Calculated properties

* monoclinic HfO2 in P21/c, Ti on Hf's site next to interstitial F: HSE06 (remark: Ti_Hf–F_i can rearrange into a lower defect) (1-/2-) level relative to the valence band maximum 3.94 eV, (1-/2-) level's depth below the conduction band minimum 1.75 eV, (2-/3-) level relative to the valence band maximum 5.43 eV, (2-/3-) level's depth below the conduction band minimum 0.25 eV
* SmSI in R-3m, (0001) surface, ending in I over Sm: r2SCAN+rVV10 shift of the outer I atoms toward the vacuum, relative to the slab midplane 0.00 Å
* C15 ScCo2(111) surface, terminated by a half layer of Co, with Sc beneath: r²SCAN E_vac − EF 2.99 eV
* Nb21S8 in I4/m, Nb_S + S_Nb antisite pair, charge: 0: r²SCAN energy cost of swapping two nearby atoms 2.08 eV